Computed values

- non-crystalline In–Ga–Zn oxide with [In]:[Ga]:[Zn] = 4:1:1, O vacancy (charge +1; the missing O was bonded to 3 In and 1 Zn; nearest metals In at 2.0 Å, In at 2.3 Å, Zn at 2.4 Å, In at 2.4 Å and Zn at 3.2 Å): HSE06 on r²SCAN geometries (remark: not checked against measurements; a learned potential made the glass; it may ionize in a larger cell; this form is never the stable one in HSE06) square root of the second central moment of the full EPR spectrum due to In, Ga and H hyperfine interactions 302.7 mT, square root of the second central moment of the full EPR spectrum due to In, Ga and H hyperfine interactions without the nucleus contributing most 50.2 mT, effective fraction of the ~170-atom cell over which the spin is delocalised (participation ratio) 0.048
- amorphous InGaZnO4, O atom (bonded to 1 In, 1 Ga and 1 Zn; to 1 In, 1 Ga and 2 Zn without the defect; 2.98 Å from the defect) at an O vacancy (charge +2; the missing O was bonded to 1 In, 1 Ga and 1 Zn; nearest metals In at 2.1 Å, Zn at 2.2 Å, Ga at 2.4 Å, Zn at 2.9 Å and Zn at 3.0 Å): r²SCAN (remark: such values missed their lab check; a learned potential made the glass) nuclear quadrupole coupling constant C_Q of ¹⁷O 5.10 MHz, asymmetry parameter η of the electric field gradient tensor 0.67
- a-SiN:H ([H] = 20 at.%, cell composition Si44N62H26), reaction Si-H + NH3 → Si-NH2 + H2 of one molecule with one Si-H bond, single representative site, d(Si–H) = 1.46 Å, attacked Si coordination: 1 H + 3 N, leaving H coordination: 1 Si: rev-vdW-DF2 on r²SCAN+rVV10 geometries (remark: the same calculation in r2SCAN+rVV10 missed its lab check on reaction energies; the glass is a bond-switching model) E(reacted glass) + E(gas-phase by-product) − E(pristine glass) − E(gas-phase reactant) -0.37 eV
- a-TiSi2O6, reaction Ti-O + H2O → Ti-OH + H-O of one molecule with one Ti-O bond, scission of one typical 1.79 Å bond, first shell of attacked Ti: 4 O, of departing O: 1 Si + 1 Ti, O-centered angle involving this bond 165°: r²SCAN on r²SCAN+rVV10 geometries (remark: barely checked against measurements; a learned potential made the glass; other bonds change too; probably about 0.2 eV too low, to judge by coupled cluster on molecules; the search is unsure in glasses with a metal; the attacked bond doesn't fully break) reaction barrier measured from the molecule's most stable state beside the bond 1.28 eV